crystal	symmetry	method	energy of formation [eV per atom]
SnZn2O3	C2	SevenNet-l3i5 (machine-learned potential)	-1.22
orthorhombic ordered TaAs0.5P0.5	Imm2	PBE	-0.74